C5N4 in R3c, at 2 GPa | r2SCAN+D4 | calculated lowest direct band-gap energy E$_{dir}$: 5.897 eV
Rn in #194, at a pressure of 3 GPa | HSE06+D3 | calculated lowest direct band-gap energy E$_{dir}$: 5.731 eV
V$_{4}$N$_{2}$AsSb in #187, at the lattice parameters of Ti$_{4}$N$_{2}$AsSb | PBEsol | average DOS within approximately ±0.2 eV of the Fermi level: 1.075 states/eV per atom
GaInSSe$_{2}$ in #9 | PBEsol | largest normal-mode wavenumber at the simulation cell's Brillouin-zone center: 367.9 cm-1 | mixing enthalpy with respect to I41md In$_{2}$SSe$_{2}$ and I41md Ga$_{2}$SSe$_{2}$: -3.160 meV per atom | hole effective mass m$_{h}$* harmonically averaged over directions: 0.430 mₑ